{"compound": "gold tin arsenide AuSnAs", "space_group": "P3m1", "system": "(11-20)-oriented surface, 7.8 Å thick layer", "method": "DFT (PBEsol)", "surface energy per unit area [J/m^2]": 0.72}
{"compound": "hafnium niobium nickel silicide HfNbNiSi2", "space_group": "C2/m", "system": "(010)-oriented surface, 7.6 Å thick layer", "method": "MACE-MPA-0 (machine-learned potential)", "surface energy per unit area [J/m^2]": 2.24}
{"compound": "Cu1 O1 P1 Th1(100)", "space_group": "P4/nmm", "system": "5.8 Å thick layer", "method": "r2SCAN+D4", "surface energy per unit area [J/m^2]": 1.85}
{"compound": "Ca-Ir-In compound Ca2Ir2In", "space_group": "P4/mbm", "system": "(100)-oriented surface, 6.9 Å thick layer", "method": "DFT (PBEsol)", "surface energy per unit area [J/m^2]": 1.22}
{"compound": "Li9BiSb2", "space_group": "Immm", "system": "(001) surface, 6.9 Å film", "method": "WC", "remark": "doubtful: it includes the strain energy of another functional's geometry", "surface energy per unit area [J/m^2]": 0.73}
{"compound": "V4SnC2Se", "space_group": "P-6m2", "system": "(11-20) surface, 4.6 Å film", "method": "rev-vdW-DF2", "remark": "doubtful: it includes the strain energy of another functional's geometry", "surface energy per unit area [J/m^2]": 2.09}
{"compound": "rubidium palladium hydride Rb2PdH4", "space_group": "P42/mnm", "system": "(100)-oriented surface, 11.6 Å thick layer", "method": "DFT (PBEsol)", "surface energy per unit area [J/m^2]": 0.20}
{"compound": "ordered BaS0.25Se0.75(11-20)", "space_group": "R-3m", "system": "4.6 Å thick layer", "method": "hybrid DFT (HSE06)", "surface energy per unit area [J/m^2]": 0.52}
{"compound": "Ni-Au-Zn compound Ni2AuZn", "space_group": "I-4m2", "system": "(100)-oriented surface, 3.7 Å thick layer", "method": "DFT (PBEsol)", "surface energy per unit area [J/m^2]": 1.74}
{"compound": "Ir-Au-Zn compound Ir2AuZn3", "space_group": "P4/mmm", "system": "(110)-oriented surface, 6.5 Å thick layer", "method": "HISS", "remark": "doubtful: it includes the strain energy of another functional's geometry", "surface energy per unit area [J/m^2]": 1.75}
{"compound": "lutetium thallium sulfide LuTlS2", "space_group": "R-3m", "system": "(11-20)-oriented surface, 3.9 Å thick layer", "method": "DFT (r2SCAN)", "surface energy per unit area [J/m^2]": 0.53}
{"compound": "MoPt3Pd3", "space_group": "P63/m", "system": "(0001) surface, 6.7 Å film", "method": "DFT (PBEsol)", "surface energy per unit area [J/m^2]": 1.97}
{"compound": "HfRhAl", "space_group": "Pnma", "system": "(010) surface, 8.5 Å film", "method": "DFT (r2SCAN)", "surface energy per unit area [J/m^2]": 2.01}
{"compound": "tungsten germanide WGe2", "space_group": "I4/mmm", "system": "(101)-oriented surface, 15.3 Å thick layer", "method": "DFT (r2SCAN)", "surface energy per unit area [J/m^2]": 1.51}
{"compound": "Nb-W-Mo compound NbW4Mo", "space_group": "C2/m", "system": "(100)-oriented surface, 15.5 Å thick layer", "method": "DFT (LDA)", "remark": "doubtful: it includes the strain energy of another functional's geometry", "surface energy per unit area [J/m^2]": 3.78}
{"compound": "gold copper silicide AuCuSi", "space_group": "F-43m", "system": "(110)-oriented surface, 6.1 Å thick layer", "method": "r2SCAN+rVV10+SOC", "surface energy per unit area [J/m^2]": 1.24}